DFT results

Crystal, Space group, Theory, Remark, ΔE_mix vs. Fm-3m Rb2CrF6 and Fm-3m K2CrF6 [meV atom⁻¹]
cubic KRbCrF6 (potassium rubidium chromium fluoride), F-43m, GGA-PBE, doubtful: it includes the strain energy of another functional's geometry, 3.023